Crystal  Case  Method  Remark  Result
(000-1)-oriented 4H-SiC in which every outermost carbon atom carries one hydrogen atom  etch step (*Si)2CH2 + H(g) → (*Si)CH3 + *Si• (H• breaking the C-Si back bond, from the C side; once the site has reacted with 1 H2), 0.98 nm² supercell  r²SCAN+rVV10  on the hexagonally stacked one of this polytype's two terraces  C-H distance at the transition state (a bond that the reaction forms) 1.64 Å; scissile C–Si bond length in the transition structure 2.13 angstrom; ν_imag(TS) (lower bound) 869 cm^-1
otherwise H-passivated InN(0001) slab with the 2×2 N-adatom structure  reaction CH3* + H* → CH4(g) (recombinative desorption) at an adatom and the nearest rest atom (N-CH3 and In-H), surface cell area 1.30 nm²  r²SCAN+rVV10  -  TS distance between the C and H atoms that become bonded 1.79 angstrom; TS bond length of the N–C bond that is cleaved 2.34 angstrom; TS bond length of the In–H bond that is cleaved 1.93 angstrom; lower bound on the imaginary vibrational wavenumber of the transition state 1019 cm^-1
otherwise unpassivated GaSb(110) surface  reaction C2H5* + H* → C2H6(g) (recombinative desorption) at two bonded surface atoms (Ga-C2H5 and Sb-H), surface cell area 1.58 nm²  r²SCAN+rVV10  -  TS distance between the C and H atoms that become bonded 1.64 angstrom; TS bond length of the Ga–C bond that is cleaved 2.17 angstrom; TS bond length of the Sb–H bond that is cleaved 2.05 angstrom; lower bound on the imaginary vibrational wavenumber of the transition state 1061 cm^-1
otherwise uncovered GaP(110)  reaction CH3* + H* → CH4(g) (recombinative desorption) at two top atoms that face each other across a trough (Ga-CH3 and P-H), 1.25 nm² surface cell  r²SCAN+rVV10  -  saddle-point distance R(C···H) of the bond formed in the reaction 1.50 angstrom; TS bond length of the scissile Ga-C bond 2.19 angstrom; TS bond length of the scissile P-H bond 1.72 angstrom; lower bound for the imaginary frequency ν‡ at the saddle point 1282 cm^-1